Computed values

compound, system, method, remark, result
"OH-terminated α-cristobalite SiO₂(101), 4.9 single SiOH/nm²", "reaction O-Hf(NEtMe)(OH)2* + H2O → O-Hf(OH)3* + HNEtMe (co-reactant's ligand exchange; following O-H* + Hf(NEtMe)4 → O-Hf(NEtMe)3* + HNEtMe and then O-Hf(NEtMe)3* + H2O → O-Hf(NEtMe)2(OH)* + HNEtMe and then O-Hf(NEtMe)2(OH)* + H2O → O-Hf(NEtMe)(OH)2* + HNEtMe; the grafted Hf is bonded to one O and one OH of the surface), surface cell area 1.63 nm²", r2SCAN+rVV10, -, "R(H-N) in the transition-state geometry, new bond 1.48 Å; R(Hf-O) in the transition-state geometry, new bond 2.33 Å; d(O–H) at the TS (bond cleaved) 1.11 Å; d(Hf–N) at the TS (bond cleaved) 2.14 Å; lower bound on ν_imag at the transition state 436 cm⁻¹"
amorphous HfO2 with 6.7 OH per nm², "reaction O-H* + Hf(NMe2)4 → O-Hf(NMe2)3* + HNMe2 (first ligand exchange), 1.19 nm² cell", r2SCAN+rVV10, one patch of a glass that a learned potential made, "R(H-N) in the transition-state geometry, new bond 1.39 Å; R(Hf-O) in the transition-state geometry, new bond 3.36 Å; d(O–H) at the TS (bond cleaved) 1.15 Å; d(Hf–N) at the TS (bond cleaved) 2.16 Å; lower bound on ν_imag at the transition state 433 cm⁻¹"
amorphous Si₃N₄ surface with 4.3 NH₂ nm⁻² and 4.3 NH nm⁻², "reaction N-H* + SiMe(NMe2)3 → N-SiMe(NMe2)2* + HNMe2 (SiMe(NMe2)3 = tris(dimethylamino)(methyl)silane), 1.16 nm² surface unit cell", r2SCAN+rVV10, one patch of a glass that a learned potential made; the slab has a lower form, H–N separation at the saddle point for the bond that forms 1.05 Å; Si–N separation at the saddle point for the bond that forms 2.56 Å; d_TS(N–H) of the bond cleaved in the reaction 1.76 Å; d_TS(Si–N) of the bond cleaved in the reaction 1.89 Å; TS imaginary frequency (lower bound) 108 cm⁻¹; ZPE(TS) − ZPE(separated reactants) 0.09 eV
"Si(100)-(2×1), with one H on each dimer atom", "reaction Si-H* + SiH3(NSi2H6) → Si-SiH3* + disilazane (ligand exchange on a hydrogen-ended surface), 1.18 nm² cell", r2SCAN+rVV10, -, saddle-point distance R(H···N) of the bond formed in the reaction 1.06 Å; Si-Si distance at the transition state (a bond that the reaction forms) 3.06 Å; TS bond length of the scissile Si-H bond 2.32 Å; TS bond length of the scissile Si-N bond 1.87 Å